First-principles data

Task: estimate the HSE06 hybrid DFT result for Be5Si2N6 [Pmma] (temperature: 300).
Answer: maximum directional lattice thermal conductivity κ_lat at T = 300 K (BTE with HSE06 force constants) 126.74 W m-1 K-1, HSE06-BTE average κ_lat at 300 K with no isotope scattering 88.59 W m-1 K-1, relative weight of the four-phonon channel in the scattering of phonons that carry heat, from HSE06-based Boltzmann transport at 300 K 2.3 %, Λ_50 at 300 K (phonon BTE, HSE06) 88.7 nm, a-axis lattice thermal conductivity at 300 K (BTE, HSE06) 62.32 W m-1 K-1 and lattice thermal conductivity along the b axis at 300 K from the Boltzmann transport equation with HSE06 126.74 W m-1 K-1

Q: What does HSE06 hybrid DFT give for SrCoN [No. 123] (temperature: 300) (remark: without scattering by spins)?
A: The maximum directional lattice thermal conductivity κ_lat at T = 300 K (BTE with HSE06 force constants) is 71.84 W m-1 K-1, the HSE06-BTE average κ_lat at 300 K with no isotope scattering is 31.81 W m-1 K-1, the a-axis lattice thermal conductivity at 300 K (BTE, HSE06) is 11.35 W m-1 K-1, the lattice thermal conductivity along the b axis at 300 K from the Boltzmann transport equation with HSE06 is 11.35 W m-1 K-1 and the BTE-predicted c-direction phonon thermal conductivity κ_ph at 300 K in HSE06 is 71.84 W m-1 K-1.

Task: estimate the HSE06 hybrid DFT result for Sr2AlVO6 [No. 225] (temperature: 300, grain: 20).
Answer: maximum directional lattice thermal conductivity κ_lat at T = 300 K (BTE with HSE06 force constants) 7.12 W m-1 K-1, HSE06-BTE average κ_lat at 300 K with no isotope scattering 7.13 W m-1 K-1, relative weight of the four-phonon channel in the scattering of phonons that carry heat, from HSE06-based Boltzmann transport at 300 K 8.8 %, Λ_50 at 300 K (phonon BTE, HSE06) 15.6 nm, a-axis lattice thermal conductivity at 300 K (BTE, HSE06) 7.12 W m-1 K-1 and lattice thermal conductivity along the b axis at 300 K from the Boltzmann transport equation with HSE06 7.12 W m-1 K-1

Task: estimate the HSE06 hybrid DFT result for CaCuPt2O6 [No. 65] (temperature: 300) (remark: without scattering by spins).
Answer: maximum directional lattice thermal conductivity κ_lat at T = 300 K (BTE with HSE06 force constants) 70.69 W m-1 K-1, HSE06-BTE average κ_lat at 300 K with no isotope scattering 46.93 W m-1 K-1, a-axis lattice thermal conductivity at 300 K (BTE, HSE06) 38.05 W m-1 K-1, lattice thermal conductivity along the b axis at 300 K from the Boltzmann transport equation with HSE06 29.14 W m-1 K-1 and BTE-predicted c-direction phonon thermal conductivity κ_ph at 300 K in HSE06 70.69 W m-1 K-1

Q: What does HSE06 hybrid DFT give for LaGaTeO6 [No. 149] (temperature: 300)?
A: The maximum directional lattice thermal conductivity κ_lat at T = 300 K (BTE with HSE06 force constants) is 7.70 W m-1 K-1, the HSE06-BTE average κ_lat at 300 K with no isotope scattering is 7.36 W m-1 K-1, the relative weight of the four-phonon channel in the scattering of phonons that carry heat, from HSE06-based Boltzmann transport at 300 K is 4.1 %, the Λ_50 at 300 K (phonon BTE, HSE06) is 33.3 nm, the a-axis lattice thermal conductivity at 300 K (BTE, HSE06) is 7.70 W m-1 K-1 and the lattice thermal conductivity along the b axis at 300 K from the Boltzmann transport equation with HSE06 is 7.70 W m-1 K-1.

Task: estimate the HSE06 hybrid DFT result for ScAlTeO6 [No. 149] (temperature: 300).
Answer: maximum directional lattice thermal conductivity κ_lat at T = 300 K (BTE with HSE06 force constants) 15.64 W m-1 K-1, HSE06-BTE average κ_lat at 300 K with no isotope scattering 14.35 W m-1 K-1, relative weight of the four-phonon channel in the scattering of phonons that carry heat, from HSE06-based Boltzmann transport at 300 K 2.2 %, Λ_50 at 300 K (phonon BTE, HSE06) 47.4 nm, a-axis lattice thermal conductivity at 300 K (BTE, HSE06) 15.64 W m-1 K-1 and lattice thermal conductivity along the b axis at 300 K from the Boltzmann transport equation with HSE06 15.64 W m-1 K-1

Task: estimate the HSE06 hybrid DFT result for YCuO3 [No. 62] (temperature: 300).
Answer: maximum directional lattice thermal conductivity κ_lat at T = 300 K (BTE with HSE06 force constants) 12.74 W m-1 K-1, HSE06-BTE average κ_lat at 300 K with no isotope scattering 8.58 W m-1 K-1, relative weight of the four-phonon channel in the scattering of phonons that carry heat, from HSE06-based Boltzmann transport at 300 K 4.6 %, Λ_50 at 300 K (phonon BTE, HSE06) 25.2 nm, a-axis lattice thermal conductivity at 300 K (BTE, HSE06) 5.23 W m-1 K-1 and lattice thermal conductivity along the b axis at 300 K from the Boltzmann transport equation with HSE06 12.74 W m-1 K-1

Task: estimate the HSE06 hybrid DFT result for wurtzite-derived Mg2PN3 (temperature: 300, grain: 20).
Answer: maximum directional lattice thermal conductivity κ_lat at T = 300 K (BTE with HSE06 force constants) 33.24 W m-1 K-1, HSE06-BTE average κ_lat at 300 K with no isotope scattering 29.44 W m-1 K-1, relative weight of the four-phonon channel in the scattering of phonons that carry heat, from HSE06-based Boltzmann transport at 300 K 5.4 %, Λ_50 at 300 K (phonon BTE, HSE06) 106.2 nm, a-axis lattice thermal conductivity at 300 K (BTE, HSE06) 23.40 W m-1 K-1 and lattice thermal conductivity along the b axis at 300 K from the Boltzmann transport equation with HSE06 29.44 W m-1 K-1

Task: estimate the HSE06 hybrid DFT result for gallium antimonate [No. 65] (temperature: 300).
Answer: maximum directional lattice thermal conductivity κ_lat at T = 300 K (BTE with HSE06 force constants) 44.80 W m-1 K-1, HSE06-BTE average κ_lat at 300 K with no isotope scattering 33.22 W m-1 K-1, relative weight of the four-phonon channel in the scattering of phonons that carry heat, from HSE06-based Boltzmann transport at 300 K 4.9 %, Λ_50 at 300 K (phonon BTE, HSE06) 60.8 nm, a-axis lattice thermal conductivity at 300 K (BTE, HSE06) 17.78 W m-1 K-1 and lattice thermal conductivity along the b axis at 300 K from the Boltzmann transport equation with HSE06 35.85 W m-1 K-1

Q: What does HSE06 hybrid DFT give for MgAlPS [No. 156] (temperature: 300)?
A: The maximum directional lattice thermal conductivity κ_lat at T = 300 K (BTE with HSE06 force constants) is 44.91 W m-1 K-1, the HSE06-BTE average κ_lat at 300 K with no isotope scattering is 41.70 W m-1 K-1, the relative weight of the four-phonon channel in the scattering of phonons that carry heat, from HSE06-based Boltzmann transport at 300 K is 10.8 %, the Λ_50 at 300 K (phonon BTE, HSE06) is 91.0 nm, the a-axis lattice thermal conductivity at 300 K (BTE, HSE06) is 44.91 W m-1 K-1 and the lattice thermal conductivity along the b axis at 300 K from the Boltzmann transport equation with HSE06 is 44.91 W m-1 K-1.

Q: What does HSE06 hybrid DFT give for LiCaN [No. 33] (temperature: 300)?
A: The maximum directional lattice thermal conductivity κ_lat at T = 300 K (BTE with HSE06 force constants) is 2.47 W m-1 K-1, the HSE06-BTE average κ_lat at 300 K with no isotope scattering is 1.96 W m-1 K-1, the relative weight of the four-phonon channel in the scattering of phonons that carry heat, from HSE06-based Boltzmann transport at 300 K is 15.5 %, the Λ_50 at 300 K (phonon BTE, HSE06) is 6.4 nm, the a-axis lattice thermal conductivity at 300 K (BTE, HSE06) is 1.32 W m-1 K-1 and the lattice thermal conductivity along the b axis at 300 K from the Boltzmann transport equation with HSE06 is 2.05 W m-1 K-1.

Task: estimate the HSE06 hybrid DFT result for BePtS2 [No. 131] (temperature: 300).
Answer: maximum directional lattice thermal conductivity κ_lat at T = 300 K (BTE with HSE06 force constants) 88.71 W m-1 K-1, HSE06-BTE average κ_lat at 300 K with no isotope scattering 73.20 W m-1 K-1, relative weight of the four-phonon channel in the scattering of phonons that carry heat, from HSE06-based Boltzmann transport at 300 K 5.0 %, Λ_50 at 300 K (phonon BTE, HSE06) 223.8 nm, a-axis lattice thermal conductivity at 300 K (BTE, HSE06) 88.71 W m-1 K-1 and lattice thermal conductivity along the b axis at 300 K from the Boltzmann transport equation with HSE06 88.71 W m-1 K-1

Q: What does HSE06 hybrid DFT give for CsYZnTe3 [No. 63] (temperature: 300)?
A: The maximum directional lattice thermal conductivity κ_lat at T = 300 K (BTE with HSE06 force constants) is 1.35 W m-1 K-1, the HSE06-BTE average κ_lat at 300 K with no isotope scattering is 0.83 W m-1 K-1, the relative weight of the four-phonon channel in the scattering of phonons that carry heat, from HSE06-based Boltzmann transport at 300 K is 17.5 %, the Λ_50 at 300 K (phonon BTE, HSE06) is 7.6 nm, the a-axis lattice thermal conductivity at 300 K (BTE, HSE06) is 1.35 W m-1 K-1 and the lattice thermal conductivity along the b axis at 300 K from the Boltzmann transport equation with HSE06 is 0.31 W m-1 K-1.

Q: What does HSE06 hybrid DFT give for CsCuO [No. 139] (temperature: 300)?
A: The maximum directional lattice thermal conductivity κ_lat at T = 300 K (BTE with HSE06 force constants) is 0.87 W m-1 K-1, the HSE06-BTE average κ_lat at 300 K with no isotope scattering is 0.84 W m-1 K-1, the relative weight of the four-phonon channel in the scattering of phonons that carry heat, from HSE06-based Boltzmann transport at 300 K is 16.8 %, the Λ_50 at 300 K (phonon BTE, HSE06) is 8.9 nm, the a-axis lattice thermal conductivity at 300 K (BTE, HSE06) is 0.83 W m-1 K-1 and the lattice thermal conductivity along the b axis at 300 K from the Boltzmann transport equation with HSE06 is 0.83 W m-1 K-1.

Task: estimate the HSE06 hybrid DFT result for HfSn2O6 [P42/mnm] (temperature: 300).
Answer: maximum directional lattice thermal conductivity κ_lat at T = 300 K (BTE with HSE06 force constants) 28.56 W m-1 K-1, HSE06-BTE average κ_lat at 300 K with no isotope scattering 26.12 W m-1 K-1, relative weight of the four-phonon channel in the scattering of phonons that carry heat, from HSE06-based Boltzmann transport at 300 K 3.3 %, Λ_50 at 300 K (phonon BTE, HSE06) 104.0 nm, a-axis lattice thermal conductivity at 300 K (BTE, HSE06) 23.83 W m-1 K-1 and lattice thermal conductivity along the b axis at 300 K from the Boltzmann transport equation with HSE06 23.83 W m-1 K-1

Task: estimate the HSE06 hybrid DFT result for alpha-copper indium diselenide (temperature: 300).
Answer: maximum directional lattice thermal conductivity κ_lat at T = 300 K (BTE with HSE06 force constants) 7.21 W m-1 K-1, HSE06-BTE average κ_lat at 300 K with no isotope scattering 6.79 W m-1 K-1, HSE06 four-phonon scattering fraction for heat-carrying modes at 300 K 21 %, Λ_50 at 300 K (phonon BTE, HSE06) 287.9 nm, a-axis lattice thermal conductivity at 300 K (BTE, HSE06) 6.52 W m-1 K-1 and lattice thermal conductivity along the b axis at 300 K from the Boltzmann transport equation with HSE06 6.52 W m-1 K-1
Measurements on it find a thermal conductivity of 3.7 W/(m K) (chalcopyrite, 300 K).

Task: estimate the HSE06 hybrid DFT result for Tl2VO3 [P21/m] (temperature: 300) (remark: without scattering by spins, k-mesh untested).
Answer: maximum directional lattice thermal conductivity κ_lat at T = 300 K (BTE with HSE06 force constants) 1.16 W m-1 K-1, HSE06-BTE average κ_lat at 300 K with no isotope scattering 0.83 W m-1 K-1, a-axis lattice thermal conductivity at 300 K (BTE, HSE06) 0.74 W m-1 K-1, lattice thermal conductivity along the b axis at 300 K from the Boltzmann transport equation with HSE06 1.16 W m-1 K-1 and BTE-predicted c-direction phonon thermal conductivity κ_ph at 300 K in HSE06 0.59 W m-1 K-1

Task: estimate the HSE06 hybrid DFT result for KCuO2 [Cmcm] (temperature: 300).
Answer: maximum directional lattice thermal conductivity κ_lat at T = 300 K (BTE with HSE06 force constants) 14.77 W m-1 K-1, HSE06-BTE average κ_lat at 300 K with no isotope scattering 6.54 W m-1 K-1, relative weight of the four-phonon channel in the scattering of phonons that carry heat, from HSE06-based Boltzmann transport at 300 K 16.6 %, Λ_50 at 300 K (phonon BTE, HSE06) 8.0 nm, a-axis lattice thermal conductivity at 300 K (BTE, HSE06) 1.78 W m-1 K-1 and lattice thermal conductivity along the b axis at 300 K from the Boltzmann transport equation with HSE06 2.79 W m-1 K-1

Q: What does HSE06 hybrid DFT give for KGeB3 [No. 166] (temperature: 300)?
A: The maximum directional lattice thermal conductivity κ_lat at T = 300 K (BTE with HSE06 force constants) is 31.40 W m-1 K-1, the HSE06-BTE average κ_lat at 300 K with no isotope scattering is 29.36 W m-1 K-1, the relative weight of the four-phonon channel in the scattering of phonons that carry heat, from HSE06-based Boltzmann transport at 300 K is 7.3 %, the Λ_50 at 300 K (phonon BTE, HSE06) is 132.2 nm, the a-axis lattice thermal conductivity at 300 K (BTE, HSE06) is 31.40 W m-1 K-1 and the lattice thermal conductivity along the b axis at 300 K from the Boltzmann transport equation with HSE06 is 31.40 W m-1 K-1.

Q: What does HSE06 hybrid DFT give for chalcopyrite copper indium sulfide [No. 122] (temperature: 300)?
A: The maximum directional lattice thermal conductivity κ_lat at T = 300 K (BTE with HSE06 force constants) is 9.53 W m-1 K-1, the HSE06-BTE average κ_lat at 300 K with no isotope scattering is 8.95 W m-1 K-1, the HSE06 four-phonon scattering fraction for heat-carrying modes at 300 K is 22 %, the Λ_50 at 300 K (phonon BTE, HSE06) is 265.5 nm, the a-axis lattice thermal conductivity at 300 K (BTE, HSE06) is 8.62 W m-1 K-1 and the lattice thermal conductivity along the b axis at 300 K from the Boltzmann transport equation with HSE06 is 8.62 W m-1 K-1.
Measurements on it find a thermal conductivity of 0.037 W/(cm K) (chalcopyrite).

Q: What does HSE06 hybrid DFT give for BiMgVO5 [No. 14] (temperature: 300)?
A: The maximum directional lattice thermal conductivity κ_lat at T = 300 K (BTE with HSE06 force constants) is 2.82 W m-1 K-1, the HSE06-BTE average κ_lat at 300 K with no isotope scattering is 2.40 W m-1 K-1, the relative weight of the four-phonon channel in the scattering of phonons that carry heat, from HSE06-based Boltzmann transport at 300 K is 9.3 %, the Λ_50 at 300 K (phonon BTE, HSE06) is 40.6 nm, the a-axis lattice thermal conductivity at 300 K (BTE, HSE06) is 2.28 W m-1 K-1 and the lattice thermal conductivity along the b axis at 300 K from the Boltzmann transport equation with HSE06 is 2.09 W m-1 K-1.

Q: What does HSE06 hybrid DFT give for cadmium telluride (temperature: 300)?
A: The maximum directional lattice thermal conductivity κ_lat at T = 300 K (BTE with HSE06 force constants) is 6.83 W m-1 K-1, the HSE06-BTE average κ_lat at 300 K with no isotope scattering is 6.96 W m-1 K-1, the relative weight of the four-phonon channel in the scattering of phonons that carry heat, from HSE06-based Boltzmann transport at 300 K is 23.6 %, the Λ_50 at 300 K (phonon BTE, HSE06) is 183.5 nm, the a-axis lattice thermal conductivity at 300 K (BTE, HSE06) is 6.83 W m-1 K-1 and the lattice thermal conductivity along the b axis at 300 K from the Boltzmann transport equation with HSE06 is 6.83 W m-1 K-1.
In the lab, it shows a thermal conductivity of 6 W/(m K) (zincblende).

Q: What does HSE06 hybrid DFT give for Li7NbO6 [No. 146]?
A: The maximum directional lattice thermal conductivity κ_lat at T = 300 K (BTE with HSE06 force constants) is 4.22 W m-1 K-1.

Task: estimate the HSE06 hybrid DFT result for CuBe2BSe4 [No. 121] (temperature: 300).
Answer: maximum directional lattice thermal conductivity κ_lat at T = 300 K (BTE with HSE06 force constants) 18.78 W m-1 K-1, HSE06-BTE average κ_lat at 300 K with no isotope scattering 20.04 W m-1 K-1, relative weight of the four-phonon channel in the scattering of phonons that carry heat, from HSE06-based Boltzmann transport at 300 K 8.1 %, Λ_50 at 300 K (phonon BTE, HSE06) 183.3 nm, a-axis lattice thermal conductivity at 300 K (BTE, HSE06) 18.08 W m-1 K-1 and lattice thermal conductivity along the b axis at 300 K from the Boltzmann transport equation with HSE06 18.08 W m-1 K-1

Task: estimate the HSE06 hybrid DFT result for orthorhombic zinc germanium nitride [No. 33] (temperature: 300).
Answer: maximum directional lattice thermal conductivity κ_lat at T = 300 K (BTE with HSE06 force constants) 67.44 W m-1 K-1, HSE06-BTE average κ_lat at 300 K with no isotope scattering 68.96 W m-1 K-1, relative weight of the four-phonon channel in the scattering of phonons that carry heat, from HSE06-based Boltzmann transport at 300 K 3.5 %, Λ_50 at 300 K (phonon BTE, HSE06) 463.4 nm, a-axis lattice thermal conductivity at 300 K (BTE, HSE06) 60.47 W m-1 K-1 and lattice thermal conductivity along the b axis at 300 K from the Boltzmann transport equation with HSE06 64.10 W m-1 K-1

Q: What does HSE06 hybrid DFT give for yttrium borate [No. 167] (temperature: 300)?
A: The maximum directional lattice thermal conductivity κ_lat at T = 300 K (BTE with HSE06 force constants) is 8.13 W m-1 K-1, the HSE06-BTE average κ_lat at 300 K with no isotope scattering is 8.11 W m-1 K-1, the relative weight of the four-phonon channel in the scattering of phonons that carry heat, from HSE06-based Boltzmann transport at 300 K is 7.0 %, the Λ_50 at 300 K (phonon BTE, HSE06) is 22.0 nm, the a-axis lattice thermal conductivity at 300 K (BTE, HSE06) is 8.13 W m-1 K-1 and the lattice thermal conductivity along the b axis at 300 K from the Boltzmann transport equation with HSE06 is 8.13 W m-1 K-1.

Task: estimate the HSE06 hybrid DFT result for Bi2Ti2O7 [P212121].
Answer: maximum directional lattice thermal conductivity κ_lat at T = 300 K (BTE with HSE06 force constants) 1.46 W m-1 K-1

Task: estimate the HSE06 hybrid DFT result for MgBeS2 [No. 29].
Answer: maximum directional lattice thermal conductivity κ_lat at T = 300 K (BTE with HSE06 force constants) 18.58 W m-1 K-1

Q: What does HSE06 hybrid DFT give for CdAu2SnS4 [No. 15] (temperature: 300)?
A: The maximum directional lattice thermal conductivity κ_lat at T = 300 K (BTE with HSE06 force constants) is 6.57 W m-1 K-1, the HSE06-BTE average κ_lat at 300 K with no isotope scattering is 3.87 W m-1 K-1, the relative weight of the four-phonon channel in the scattering of phonons that carry heat, from HSE06-based Boltzmann transport at 300 K is 13.7 %, the Λ_50 at 300 K (phonon BTE, HSE06) is 104.3 nm, the a-axis lattice thermal conductivity at 300 K (BTE, HSE06) is 5.89 W m-1 K-1 and the lattice thermal conductivity along the b axis at 300 K from the Boltzmann transport equation with HSE06 is 2.55 W m-1 K-1.

Task: estimate the HSE06 hybrid DFT result for BaHf(BO3)2 [No. 148] (temperature: 300).
Answer: maximum directional lattice thermal conductivity κ_lat at T = 300 K (BTE with HSE06 force constants) 3.18 W m-1 K-1, HSE06-BTE average κ_lat at 300 K with no isotope scattering 2.68 W m-1 K-1, relative weight of the four-phonon channel in the scattering of phonons that carry heat, from HSE06-based Boltzmann transport at 300 K 26.4 %, Λ_50 at 300 K (phonon BTE, HSE06) 9.0 nm, a-axis lattice thermal conductivity at 300 K (BTE, HSE06) 3.18 W m-1 K-1 and lattice thermal conductivity along the b axis at 300 K from the Boltzmann transport equation with HSE06 3.18 W m-1 K-1

Task: estimate the HSE06 hybrid DFT result for AlGePN4 [No. 24] (temperature: 300).
Answer: maximum directional lattice thermal conductivity κ_lat at T = 300 K (BTE with HSE06 force constants) 77.06 W m-1 K-1, HSE06-BTE average κ_lat at 300 K with no isotope scattering 78.75 W m-1 K-1, relative weight of the four-phonon channel in the scattering of phonons that carry heat, from HSE06-based Boltzmann transport at 300 K 1.3 %, Λ_50 at 300 K (phonon BTE, HSE06) 331.0 nm, a-axis lattice thermal conductivity at 300 K (BTE, HSE06) 65.04 W m-1 K-1 and lattice thermal conductivity along the b axis at 300 K from the Boltzmann transport equation with HSE06 77.06 W m-1 K-1

Task: estimate the HSE06 hybrid DFT result for ZrSnO4 [Cmmm] (temperature: 300).
Answer: maximum directional lattice thermal conductivity κ_lat at T = 300 K (BTE with HSE06 force constants) 40.75 W m-1 K-1, HSE06-BTE average κ_lat at 300 K with no isotope scattering 31.05 W m-1 K-1, relative weight of the four-phonon channel in the scattering of phonons that carry heat, from HSE06-based Boltzmann transport at 300 K 3.5 %, Λ_50 at 300 K (phonon BTE, HSE06) 63.5 nm, a-axis lattice thermal conductivity at 300 K (BTE, HSE06) 25.56 W m-1 K-1 and lattice thermal conductivity along the b axis at 300 K from the Boltzmann transport equation with HSE06 24.19 W m-1 K-1